First-principles data

DFT (r2SCAN) predicts that trigonal Y$_{6}$NiSi$_{2}$S$_{14}$ [P3] has an electric field gradient V$_{zz}$ at Ni of 0.79 ×10²¹ V/m², a quadrupole asymmetry parameter for nickel of 0.00, an unsigned quadrupole coupling constant (QCC) of Ni of 3.11 MHz and a max. NQR freq. (Ni) of 1.56 MHz.
DFT (r2SCAN) gives orthorhombic ZrWMo [Imma] an electric field gradient V$_{zz}$ at Mo of -2.20 ×10²¹ V/m², a quadrupole asymmetry parameter for molybdenum of 0.22, an unsigned quadrupole coupling constant (QCC) of Mo of 1.17 MHz and a max. NQR freq. (Mo) of 0.347 MHz.
DFT (r2SCAN) predicts that monoclinic CaZn$_{11}$Si [C2/m] has an electric field gradient V$_{zz}$ at Ca of 0.90 ×10²¹ V/m², a quadrupole asymmetry parameter for calcium of 0.22, an unsigned quadrupole coupling constant (QCC) of Ca of 0.893 MHz, a max. NQR freq. (Ca) of 0.190 MHz, an electric field gradient V$_{zz}$ at Si of -1.24 ×10²¹ V/m² and a quadrupole asymmetry parameter for silicon of 0.41.
r²SCAN+rVV10 predicts that monoclinic SnSb$_{4}$Se$_{7}$ [P2$_{1}$/m] has an electric field gradient V$_{zz}$ at Sn of -8.60 ×10²¹ V/m² and a quadrupole asymmetry parameter for tin of 0.10.
DFT (r2SCAN) gives monoclinic LaAl$_{3}$AmO$_{7}$ [P2$_{1}$] an electric field gradient V$_{zz}$ at La of -16.2 ×10²¹ V/m², a quadrupole asymmetry parameter for lanthanum of 0.17, an unsigned quadrupole coupling constant (QCC) of La of 80.5 MHz and a max. NQR freq. (La) of 17.2 MHz.
DFT (r2SCAN) predicts that tetragonal Ta$_{4}$Nb$_{3}$Fe [P4/mmm] has an electric field gradient V$_{zz}$ at Fe of -4.15 ×10²¹ V/m² and a quadrupole asymmetry parameter for iron of 0.00.
r²SCAN+rVV10 gives orthorhombic Ba$_{3}$ThSe$_{7}$ [Imm2] an electric field gradient V$_{zz}$ at Th of -10.7 ×10²¹ V/m², a quadrupole asymmetry parameter for thorium of 0.73, an unsigned quadrupole coupling constant (QCC) of Th of 807 MHz and a max. NQR freq. (Th) of 223 MHz.
DFT (r2SCAN) predicts that V2RuN [R3m] has an electric field gradient V$_{zz}$ at Ru of -5.40 ×10²¹ V/m², a quadrupole asymmetry parameter for ruthenium of 0.00, an unsigned quadrupole coupling constant (QCC) of Ru of 60.0 MHz, a max. NQR freq. (Ru) of 18.0 MHz, an electric field gradient V$_{zz}$ at N of 0.46 ×10²¹ V/m² and a quadrupole asymmetry parameter for nitrogen of 0.00.
DFT (r2SCAN) gives tetragonal Zr$_{8}$CuAl$_{2}$ [P4/mmm] an electric field gradient V$_{zz}$ at Cu of -3.46 ×10²¹ V/m², a quadrupole asymmetry parameter for copper of 0.00, an unsigned quadrupole coupling constant (QCC) of Cu of 18.4 MHz, a max. NQR freq. (Cu) of 9.19 MHz and an electric field gradient V$_{zz}$ at Al of -0.01 ×10²¹ V/m².
DFT (r2SCAN) gives tetragonal YNi$_{2}$Si$_{3}$ [I4/mmm] an electric field gradient V$_{zz}$ at Y of 1.56 ×10²¹ V/m² and a quadrupole asymmetry parameter for yttrium of 0.00.
DFT (r2SCAN) predicts that tetragonal cadmium zinc thiocyanate [I-4] has an electric field gradient V$_{zz}$ at Cd of 4.00 ×10²¹ V/m², a quadrupole asymmetry parameter for cadmium of 0.00, an electric field gradient V$_{zz}$ at Zn of 1.09 ×10²¹ V/m², a quadrupole asymmetry parameter for zinc of 0.00, an unsigned quadrupole coupling constant (QCC) of Zn of 3.23 MHz and a max. NQR freq. (Zn) of 0.968 MHz.
DFT (r2SCAN) gives rhombohedral MgHfAs$_{2}$ [R-3m] an electric field gradient V$_{zz}$ at Mg of 0.16 ×10²¹ V/m², a quadrupole asymmetry parameter for magnesium of 0.00, an unsigned quadrupole coupling constant (QCC) of Mg of 0.773 MHz, a max. NQR freq. (Mg) of 0.232 MHz, an electric field gradient V$_{zz}$ at Hf of -4.03 ×10²¹ V/m² and a quadrupole asymmetry parameter for hafnium of 0.00.